DFT results

* SiO2 film on the Si(001) substrate in model 3, Si vacancy (charge +1; spin moment 1 μB; 0.6 Å into the Si from the interface; nearest its centre are O at 1.8 Å, Si at 1.8 Å and O at 1.8 Å) in a stack: PBEsol on HSE06 geometries (remark: atoms' shifts narrowly missed their lab check; one small model of the interface; includes a wider rearrangement of the stack; atoms move off their sites; not converged with the cell's size) initial-state Si 2p binding-energy shift caused by the defect (one atom 3.9 Å from the defect's centre) 0.53 eV, initial-state Si 2p binding-energy shift caused by the defect (one atom 4.0 Å from the defect's centre) 0.57 eV, initial-state Si 2p binding-energy shift caused by the defect (one atom 4.1 Å from the defect's centre) 0.25 eV, initial-state O 1s binding-energy shift caused by the defect (one atom 4.1 Å from the defect's centre) 0.36 eV, initial-state Si 2p binding-energy shift caused by the defect (one atom 4.3 Å from the defect's centre) 0.89 eV
* HfO2/SiO2 doped with Al on (001)-oriented Si, Si dangling bond (backed by two Si and one O) (charge 0; spin moment 1 μB; 0.6 Å into the Si from the Si/SiO2 interface at the channel's upper face; nearest its centre are Si at 0.0 Å, O at 1.6 Å and Si at 2.3 Å) in a stack: PBEsol on HSE06 geometries (remark: atoms' shifts narrowly missed their lab check; one small model of the interface) initial-state Si 2p binding-energy shift caused by the defect (one atom 3.9 Å from the defect's centre) 0.00 eV, initial-state O 1s binding-energy shift caused by the defect (one atom 3.9 Å from the defect's centre) 0.00 eV, initial-state O 1s binding-energy shift caused by the defect (one atom 4.1 Å from the defect's centre) 0.00 eV, initial-state O 1s binding-energy shift caused by the defect (mean over 3 atoms 4.2 Å from the defect's centre) 0.01 eV, initial-state Si 2p binding-energy shift caused by the defect (one atom 4.2 Å from the defect's centre) 0.02 eV